tantalum trialuminide (TaAl₃) [I4/mmm, No. 139], D022 structure, in compression along [100], other stresses relaxed / PBEsol / true compressive stress (at 0.8% compressive strain) 1.73 GPa / true compressive stress (at 2% compressive strain) 4.34 GPa / true compressive stress (at 4% compressive strain) 8.74 GPa / true compressive stress (at 6% compressive strain) 13.0 GPa / true compressive stress (at 8% compressive strain) 16.6 GPa / true compressive stress (at 10% compressive strain) 19.0 GPa